Task: estimate the r²SCAN result for the Auᵢ defect in IrN₂ (iridium dinitride) in P2₁/c, no. 14 (remark: may include the filling of a band, with the framework broken).
Answer: binding energy of one added Au atom -11.97 eV